{"compound": "Fe-Ga compound FeGa", "space_group": "P4/mmm", "method": "r²SCAN", "G [GPa]": 75, "Young modulus [GPa]": 191}
{"compound": "Ge₂Se₃", "space_group": "R-3m", "method": "r2SCAN+rVV10", "G [GPa]": 13, "Young modulus [GPa]": 34, "measured": "Ge2Se3 (amorphous): shear modulus 8.86 GPa (glass, listed for glass transition range)"}
{"compound": "yttrium nitride (Y₄N₃)", "space_group": "R-3m", "method": "r²SCAN", "G [GPa]": 56, "Young modulus [GPa]": 145}
{"compound": "erbium rhodium phosphide (ErRhP)", "space_group": "Pnma", "method": "r²SCAN", "G [GPa]": 86, "Young modulus [GPa]": 217}
{"compound": "platinum ruthenium selenide (Pt₁₅RuSe₁₆)", "space_group": "Fmmm", "method": "r²SCAN", "G [GPa]": 24, "Young modulus [GPa]": 67}
{"compound": "nickel palladium silicide (NiPdSi₂)", "space_group": "Pmc2₁", "method": "r²SCAN", "G [GPa]": 77, "Young modulus [GPa]": 201}
{"compound": "calcium disulfate (CaS₂O₇)", "space_group": "P2₁/c", "method": "r²SCAN", "G [GPa]": 11, "Young modulus [GPa]": 22}
{"compound": "indium bismuth phosphide (In₂₇BiP₂₆)", "space_group": "F-43m", "method": "r2SCAN+rVV10", "G [GPa]": 33, "Young modulus [GPa]": 85}
{"compound": "LaBN₂", "space_group": "R-3c", "method": "r²SCAN", "G [GPa]": 55, "Young modulus [GPa]": 147}
{"compound": "calcium nickel oxide (Ca₂Ni₃O₈)", "space_group": "C2/m", "method": "r²SCAN", "G [GPa]": 61, "Young modulus [GPa]": 160}
{"compound": "cubic perovskite BaNbO₃", "space_group": "Pm-3m", "method": "r²SCAN", "G [GPa]": 99, "Young modulus [GPa]": 253}
{"compound": "Ge₂S", "space_group": "Cmcm", "method": "r2SCAN+D4", "G [GPa]": 26, "Young modulus [GPa]": 62}
{"compound": "HgGeSb₂", "space_group": "I-42d", "method": "r2SCAN+rVV10", "G [GPa]": 24, "Young modulus [GPa]": 61}
{"compound": "HfTi3", "space_group": "P63/mmc", "method": "r2SCAN+rVV10", "G [GPa]": 54, "Young modulus [GPa]": 140}
{"compound": "AgCuHgGeS₄", "space_group": "I-4", "method": "r²SCAN", "G [GPa]": 22, "Young modulus [GPa]": 59}
{"compound": "zirconium telluride (Zr₃Te)", "space_group": "I-4", "method": "PBEsol", "G [GPa]": 43, "Young modulus [GPa]": 114}
{"compound": "ZrBe16Ge15As32", "space_group": "P-4", "method": "r²SCAN", "G [GPa]": 52, "Young modulus [GPa]": 128}
{"compound": "MgZnTeSe", "space_group": "R3m", "method": "r²SCAN", "G [GPa]": 20, "Young modulus [GPa]": 54}
{"compound": "U-Ru-In compound U₂Ru₅In", "space_group": "Pbam", "method": "r²SCAN", "G [GPa]": 83, "Young modulus [GPa]": 220}
{"compound": "lithium manganese fluoride (Li₂Mn₃F₈)", "space_group": "P4₃32", "method": "r2SCAN+U", "G [GPa]": 19, "Young modulus [GPa]": 50}
{"compound": "lanthanum tantalum oxide (La₅Ta₂O₁₂)", "space_group": "C2/m", "method": "r²SCAN", "G [GPa]": 56, "Young modulus [GPa]": 148}
{"compound": "dysprosium iron aluminum boride (DyFe₂Al₂B)", "space_group": "P4/mmm", "method": "r²SCAN", "G [GPa]": 89, "Young modulus [GPa]": 209}
{"compound": "Mg2AsN3", "space_group": "Imm2", "method": "r²SCAN", "G [GPa]": 72, "Young modulus [GPa]": 184}
{"compound": "Chevrel-phase BiMo₆Se₈", "method": "r²SCAN", "G [GPa]": 31, "Young modulus [GPa]": 82}